Computed values

## Rh4GaAl3 (space group P4/mmm)
SCAN results
calculated band gap: 0.00 eV

## CuVO₃ (space group Cm, no. 8)
B3PW91 results
calculated direct gap E_g,dir: 2.476 eV

## ScAl₅N₆ (space group P-4m2, no. 115), +1.6% biaxial strain parallel to (110)
HSE06 results
calculated band gap: 3.81 eV

## InGeTe (space group R-3m), on the lattice of InSnTe
LDA results
mean density of states in a window of roughly ±0.2 eV centred on E_F: 0.077 states/eV per atom

## MgCdSeS (space group I41md)
PET-OMAD-S (machine-learned potential) results
G_Hill: 37.70 GPa
Hill-averaged Young's modulus: 96.15 GPa
largest normal-mode wavenumber at the simulation cell's Brillouin-zone center: 268.9 cm-1
ΔE_mix vs. I41/amd MgCdS₂ and I41/amd MgCdSe₂: 10.61 meV/atom
ν_H: 0.275
polycrystalline longitudinal elastic wave velocity v_l: 4.867 km s⁻¹

## TiSi₃C₄ (space group P3m1, no. 156), uniaxially strained by +2.4% along [1-100], zero transverse strain
M08-HX results
calculated band gap: 3.73 eV

## InAl₂As₃ (space group Imm2, no. 44), at 4 GPa
PBEsol0 results
calculated band gap: 2.54 eV

## Sc₂O₂ClBr (space group P4mm, no. 99)
r2SCAN results
electron band mass: 3.05 mₑ